compound; symmetry; case; functional; remark; result
MgZrSb; P4/nmm, #129; pair: Mg Zr; PET-MAD scaled to r²SCAN, in a cluster expansion on structures that the potential relaxed and DFT didn't; or higher; "disordering temperature by a learned potential's cluster expansion, scaled to DFT 4000 K; temperature of full disorder by a learned potential's cluster expansion, scaled to DFT 4000 K"
LaGaSnO5(110) surface; Pbam, #55; -; r2SCAN meta-GGA; -; surface energy 1.3 J/m2
D022 TiAl3; I4/mmm; -; r2SCAN meta-GGA; -; "ratio of the second-greatest to the greatest of the three principal plasma energies 1; share of sunlight that a flat surface absorbs 47 %; transmittance of daylight through a film 10 nm thick 15 %; plasmonic quality −ε1/ε2 at 633 nm 0.00; reflectance at 633 nm 50 %; contrast of the reflectance between polarisations at 633 nm 10 points"
PtGeP2; Pbcn, #60; -; a learned potential, on a structure that the potential relaxed and DFT didn't; -; "volume by a learned potential, on a structure that it relaxed and DFT didn't 16.69 Å³ per atom; formation energy by a learned potential, on a structure that it relaxed and DFT didn't -0.450 eV per atom; energy above rivals by a learned potential, on a structure that it relaxed and DFT didn't 121 meV per atom"
Ca2Pt3O8; R-3m, #166; temperature: 300, mass of: Pt, mass: 75.0; Boltzmann equation in PET-MAD, on a structure that the potential relaxed and DFT didn't, with Pt's mass set to 75; -; "mean lattice thermal conductivity at 300 K by the Boltzmann equation in a learned potential, with one element's mass changed 22.99 W/(m K); lattice thermal conductivity in its best direction at 300 K by the Boltzmann equation in a learned potential, with one element's mass changed 27.08 W/(m K); lattice thermal conductivity in its worst direction at 300 K by the Boltzmann equation in a learned potential, with one element's mass changed 14.79 W/(m K); ratio of the best direction's lattice thermal conductivity to the worst's at 300 K by the Boltzmann equation in a learned potential, with one element's mass changed 1.83; mean lattice thermal conductivity with one isotope of each element at 300 K by the Boltzmann equation in a learned potential, with one element's mass changed 23.21 W/(m K); mean width of the phonons, as a share of their frequency, at 300 K by the Boltzmann equation in a learned potential, with one element's mass changed 0.70 %"
ordered Cd0.375Zn0.625Br2; C2, #5; -; r2SCAN meta-GGA; -; formation energy -1.0 eV/atom
Ba2AuP; Fm-3m, #225; -; r²SCAN+rVV10; -; density 6.98 g/cm³
takedaite (Ca3(BO3)2); -; -; r²SCAN, Reuss's bound at 300 K; -; Reuss bulk modulus at 300 K by r2SCAN 78.9 GPa